According to LDA, a (100)-oriented CsAlCl4 surface (space group Pnma, no. 62) (film thickness 11.6 Å) (remark: doubtful: it includes the strain energy of another functional's geometry) has a surface energy of 0.15 J/m².
According to PET-OMat-S (machine-learned potential), a (100)-oriented NiCu3 surface (space group I4/mmm, no. 139) (film thickness 3.6 Å) has a surface energy of 1.80 J/m².
At the HSE06 level, the (110) surface of IrIn2 (space group Fm-3m) (8.9 Å film) (remark: doubtful: it includes the strain energy of another functional's geometry) shows a surface energy of 1.05 J/m².
According to EAM (force field), a (110)-oriented TiMo2 surface (space group I4/mmm, no. 139) (film thickness 6.6 Å) has a surface energy of 1.87 J/m².